BaSi6N8 (space group Imm2, #44), T = 300 K | r2SCAN | cubic forces at classical thermal displacements percent of harmonic: 12 | four phonon percent of heat carrying phonons scattering: 6 | tunnelling percent of conductivity: 1
chalcopyrite MgSnP2, electron carriers | HSE06 + SOC | highest power factor over relaxation time (300 K): 22 ×10¹⁰ W/(m K² s) | highest power factor over relaxation time (600 K): 66 ×10¹⁰ W/(m K² s) | highest power factor over relaxation time (900 K): 100 ×10¹⁰ W/(m K² s)
NiV2O6 (space group C2/m) | r2SCAN+U | energy above hull: 11 meV/atom | density: 4.29 g/cm³
IrBiAs (space group P21/c) | HSE06 + SOC | undoped Seebeck coefficient (third, 300 K): 95 μV/K | undoped Seebeck coefficient (third, 600 K): 110 μV/K | undoped Seebeck coefficient (third, 900 K): 87 μV/K